At the a learned potential, on a structure that the potential relaxed and DFT didn't level, CsW$_{6}$Ir$_{8}$Sb$_{2}$ in P4/mmm, tetragonal shows a V$_{MLIP}$ (MLIP-relaxed geometry, not DFT-relaxed) of 18.24 Å³ per atom, a MLIP formation energy (MLIP-relaxed structure, no DFT relaxation) of -0.295 eV per atom and a MLIP energy above competing phases (MLIP-relaxed structure, no DFT relaxation) of 72 meV/atom.